First-principles data

[r2SCAN] a regular O atom near the interface of SiO2 on 4H-SiC(1-100), 1.2 Å into the amorphous SiO2 from interface 2, total charge +1, reaction: H in a bond of the channel → H on the interface's O (remark: one path at one site in one model; not checked against measurements): forward barrier = 1.37 eV, reverse barrier = 2.08 eV, reaction energy (final less initial state) = -0.71 eV
[HSE06 ΔSCF on r2SCAN geometries] 4H-silicon carbide in P63mc, boron-phosphorus pair (B_C–P_C), 4H polytype, charge 0, on the C site with 4 Si at 1.89 Å and the C site with 4 Si at 1.88 to 1.90 Å, atom: B with 4 Si at 1.89 to 1.91 Å, part of the defect (remark: such values missed their lab check, which had only other elements): core-level B 1s binding-energy shift (relative to B on Si's site at charge -1) = -3.51 eV
[LDA on r2SCAN+rVV10 geometries] short-circuited Ru(0001)/wurtzite Al0.67Sc0.33N(0001)/Ru(0001) capacitor, 8 cation planes thick, ordered alloy with zigzag chains of the rarer cation, hcp Ru strained to fit the film, abrupt single-domain model, polarized from bottom to top, with one N moved from the film's outermost layer into the electrode at the top interface, one per 83 Å², neutral cell (remark: not checked against measurements): energy to move that N into the electrode = 2.63 eV
[PBEsol on HSE06 geometries] m-hafnia, lutetium-lithium pair (Lu_Hf–Li_i), charge +1, spin 1/2, about C1 symmetry, nucleus: Hf with 7 O at 2.04 to 2.22 Å, 2.14 Å from the atom with the most spin (remark: the isotropic part lacks core polarization): isotropic ¹⁷⁷Hf hyperfine coupling a = -12.4 MHz, axial ¹⁷⁷Hf hyperfine coupling b (A∥ = a + 2b) = -0.36 MHz
[DD-PBE0 on r2SCAN geometries] interstitial Sc in amorphous Si2N2O, EF at midgap (remark: not checked against measurements; a learned potential made the glass; the guest binds to a flaw of the glass in some cells): most stable charge state = 1 e
[PBEsol ΔSCF on r2SCAN+rVV10 geometries] bare θ-TaN(0001), ending in Ta, surface Ta atom (bonded to 3 N, and to 2 C and Mo of the adsorbate; level with the adsorbate-free surface's top heavy atom) beside reacted Mo(CO)6 (split into C5MoO5 (on Ta) and CO (on Ta)), adsorbate coverage of 1.12 per nm² (remark: its lab check passed, but had no case like this; the surface is metastable, as it has a lower form; its calibration, in a metal, may not carry over; other products may be lower): core-level Ta 4f7/2 binding energy (from the Fermi level, calibrated to one measured line) = 23.00 eV
[ωB97M-V/C-PCM//B3LYP-D4] oxidative attack of H2O2 on the Si–Si bond of the SiGe model cluster SiF3-Si(GeH3)3 in aqueous solution, with 3 extra water molecules treated explicitly, 1 mol L⁻¹ etchant, oxidation via a multistep mechanism (remark: this method missed its lab check): Gibbs energy barrier at 25 °C (largest rise from the reactants or any minimum reached first) = 74.9 kJ/mol, log10 of the Eyring rate per bond in s⁻¹ (25 °C, 1 mol/L of etchant) = -0.3
[PBE0-D3(BJ)//ωB97X-D3(BJ)] gas-phase dissociative electron attachment e⁻ + PdF(acac) → Pd(acac)⁻ + F, acac: acetylacetonato (remark: not checked against measurements): thermochemical threshold energy at 0 K = 2.77 eV
[transition-state theory on RPBE] single antimony atom on the (100) face of iron (remark: the same calculation in r2SCAN+rVV10 missed its lab check on barriers; the prefactor is assumed, and may be tenfold off): rate per path of exchange with a surface atom (25 °C) = 3.3e-06 s⁻¹, rate per path of exchange with a surface atom (100 °C) = 0.014 s⁻¹, rate per path of exchange with a surface atom (250 °C) = 190 s⁻¹, rate per path of exchange with a surface atom (400 °C) = 36000 s⁻¹
[r2SCAN] TiC (titanium carbide) in Fm-3m, nitrogen interstitial (N_i), N on the C site with the host atom pushed off it, p(NH3) = p(H2) = 1 bar, assuming no compound formation (remark: not checked against measurements; the lowest interstitial has a host atom off its site, which may take a high barrier to reach; in the undisturbed crystal it would dissolve less, bind to vacancies much more strongly and perhaps move faster): log10 of the solubility in N atoms per host atom (100 °C) = -21.9, log10 of the solubility in N atoms per host atom (400 °C) = -11.1, log10 of the solubility in N atoms per host atom (800 °C) = -5.9
[LAK on r2SCAN geometries] a-GaZnO (Ga:Zn = 1:2), Ga atom (bonded to 4 O; 3.21 Å from the defect) at an O vacancy holding two H (charge 0; as two H on metals; the missing O was bonded to 1 Ga and 3 Zn; nearest metals Zn at 2.0 Å, Ga at 2.2 Å, Zn at 2.3 Å, Zn at 2.3 Å and Ga at 3.3 Å) (remark: such values missed their lab check; a learned potential made the glass): quadrupole coupling C_Q of ⁷¹Ga = -3.0 MHz
[ωB97M-V/SMD//B3LYP-D4] SiF3-NHSi(OH)3 + H3O⁺ acid hydrolysis reaction in water (Si–N cleavage, silicon nitride cluster model), 3 additional explicit water molecules, 1 M etchant, associative mechanism (remark: this method missed its lab check): Gibbs energy of the reactant complex relative to the separated reactants (25 °C) = 30.9 kJ/mol, Gibbs energy of the first transition state relative to the separated reactants (Si-O forms, 25 °C) = 52.7 kJ/mol, Gibbs energy of the first intermediate relative to the separated reactants (adduct, 25 °C) = 43.0 kJ/mol, Gibbs energy of the second transition state relative to the separated reactants (H transfer, 25 °C) = 55.9 kJ/mol, Gibbs energy of the second intermediate relative to the separated reactants (adduct, 25 °C) = 54.1 kJ/mol, Gibbs energy of the third transition state relative to the separated reactants (H transfer, 25 °C) = 57.8 kJ/mol